AuBr (P42/ncm), sheet, 3 layers; r²SCAN+D3(BJ); valence band maximum below the vacuum level 5.50 eV